When tetragonal LuZn4 intermetallic (I4/mmm) is calculated with DFT (r2SCAN), the magnetization M is 0.00 μB/atom.

When orthorhombic europium rhodium silicide Eu2RhSi3 (C2221) is calculated with DFT (r2SCAN), the magnetization M is 0.00 μB/atom.

When hexagonal rubidium cadmium zinc antimonide RbCd2Zn2Sb3 (P63/mmc) is calculated with r2SCAN+rVV10, the magnetization M is 0.00 μB/atom.

When orthorhombic cesium nickel oxide Cs3NiO3 (Amm2) is calculated with DFT (r2SCAN), the magnetization M is 0.00 μB/atom.

When CsK2Cd3P3 (P63/mcm) is calculated with DFT (r2SCAN), the magnetization M is 0.00 μB/atom.

When Mn5GeO8 (C2) is calculated with DFT (r2SCAN), the magnetization M is 0.22 μB/atom.

When monoclinic dicalcium ferrite (P21/m) is calculated with r2SCAN+U, the magnetization M is 0.00 μB/atom.

When KLuTi2O6 (Pmc21) is calculated with r2SCAN+U, the magnetization M is 0.00 μB/atom.